{"compound": "tetragonal In₃Zr(100) surface", "space_group": "I4/mmm", "system": "10.6 Å film", "method": "WC", "calculated energy band gap [eV]": 0.00}
{"compound": "BaZnO2", "space_group": "Pnma", "system": "(100) surface, 14.9 Å film", "method": "PBEsol+D3(BJ)", "E_vac − E_CBM [eV]": 0.77}
{"compound": "rhombohedral Ga₄Ir₂Sc", "space_group": "R-3m", "system": "Sn atom occupying a Ga lattice site (10-fold site), 1 in 16", "method": "HSE06", "substitutional energy [eV]": 0.55}
{"compound": "hexagonal Ba₂Li₂PSb(11-20) surface", "space_group": "P-6m2", "system": "4.7 Å film", "method": "r²SCAN", "E_vac − E_VBM [eV]": 2.72}
{"compound": "hexagonal Al₃Cr", "space_group": "P6₃/mmc", "method": "HSE06", "D(E) averaged from about 0.2 eV below to about 0.2 eV above EF [states/eV per atom]": 0.222, "spin polarisation in the vicinity of the Fermi level [%]": -24.85, "maximum site-projected spin moment [Bohr magnetons]": 3.394}
{"compound": "orthorhombic Ag₃Pd₅", "space_group": "Cmmm", "method": "HSE06", "V/N [Å^3/atom]": 15.9}
{"compound": "Ga5Al3N4P4", "space_group": "Pm", "system": "As substituting for P (site 2 of 4), 1 in 8", "method": "HSE06", "calculated highest occupied to lowest unoccupied eigenvalue gap [eV]": 0.000}
{"compound": "orthorhombic AgYSrSTe₂", "space_group": "Cmcm", "system": "neutral Ag-on-Y antisite, 36-atom cell", "method": "HSE06", "calculated widest band gap in the vicinity of the Fermi level [eV]": 1.352, "calculated highest occupied to lowest unoccupied eigenvalue gap [eV]": 0.000}
{"compound": "hexagonal Nb₄B₂SnGe", "space_group": "P-6m2", "system": "neutral O in an interstitial position, 32-atom cell", "method": "MS0", "D(E) averaged from about 0.4 eV below to about 0.4 eV above EF [states/eV per atom]": 0.424}
{"compound": "monoclinic FeLaSi₂", "space_group": "P2₁/m", "system": "neutral B in an interstitial position, 32-atom cell, from the pure elements", "method": "LDA", "remark": "doubtful: it includes the strain energy of another functional's geometry", "formation enthalpy [eV]": 1.61}
{"compound": "cubic Rh₇Mo", "space_group": "Fm-3m", "system": "neutral Mo-on-Rh antisite (next to 2 Mo and 10 Rh), 32-atom cell, Rh-rich", "method": "r2SCAN+D3(BJ)-ATM", "formation enthalpy [eV]": 0.41}
{"compound": "Sc6Ga2O", "space_group": "Fm-3m", "system": "neutral Ga-on-Sc antisite, 36-atom cell", "method": "r²SCAN", "avg. 1NN radial relaxation around the defect (+ outward, − inward) [Å]": 0.335, "largest displacement of a host atom [Å]": 0.335}
{"compound": "tetragonal Sn₂Cu₄Sr(101) surface", "space_group": "I4/mcm", "system": "8.4 Å film", "method": "PET-OMAD-S (machine-learned potential)", "γ_surf [J/m2]": 0.98}
{"compound": "L21 AlCo₂Nb", "system": "Fe atom occupying a Co lattice site, 1 in 16", "method": "GGA-PBEsol", "cell length a [Å]": 5.893, "⟨dNN⟩ (dopant site, 8-fold coordination) [Å]": 2.546, "volume change per atom [%]": -0.114}
{"compound": "orthorhombic NbYN₂O", "space_group": "Ima2", "method": "r²SCAN", "V/N [Å^3/atom]": 12.5}
{"compound": "tetragonal InAu₁₂Pd₃", "space_group": "P4/mmm", "system": "Ni atom occupying a Pd lattice site (site 1 of 2), 1 in 6", "method": "GGA-PBEsol", "D(E) averaged from about 0.4 eV below to about 0.4 eV above EF [states/eV per atom]": 0.406}
{"compound": "tetragonal AlRh₂Sc₃(101) surface", "space_group": "P4/mmm", "system": "12.3 Å film", "method": "HISS+SOC", "remark": "doubtful: it includes the strain energy of another functional's geometry", "γ_surf [J/m2]": 2.00}
{"compound": "Mg6ZnGa", "space_group": "Fmmm", "system": "In substituting for Mg (next to 2 Ga, 8 Mg and 2 Zn), 1 in 24", "method": "optB88-vdW", "remark": "doubtful: it includes the strain energy of another functional's geometry", "substitutional energy [eV]": -0.02}
{"compound": "monoclinic HgCu₂GeSTe₃", "space_group": "Cm", "method": "r²SCAN", "V/N [Å^3/atom]": 26.3}
{"compound": "cubic Pd", "space_group": "Fm-3m", "system": "substitutional Zr atom, 1 in 27", "method": "r2SCAN+D3(BJ)-ATM", "D(E) averaged from about 0.4 eV below to about 0.4 eV above EF [states/eV per atom]": 1.403}
{"compound": "tetragonal Ga₂SbS₄(100) surface", "space_group": "I4/m", "system": "14.4 Å film", "method": "r²SCAN", "D(E) averaged from about 0.2 eV below to about 0.2 eV above EF [states/eV per atom]": 0.663}
{"compound": "trigonal GaYGe", "space_group": "P3m1", "system": "neutral missing Y atom, 24-atom cell", "method": "r²SCAN", "D(E) averaged from about 0.4 eV below to about 0.4 eV above EF [states/eV per atom]": 0.266}
{"compound": "tetragonal Ru₃NbGe₂(101) surface", "space_group": "P4/mmm", "system": "11.4 Å film", "method": "r²SCAN", "work function [eV]": 4.53}
{"compound": "monoclinic Zn₃NiY(001) surface", "space_group": "P2₁/m", "system": "13.0 Å film", "method": "r2SCAN+rVV10", "D(E) averaged from about 0.2 eV below to about 0.2 eV above EF [states/eV per atom]": 0.616}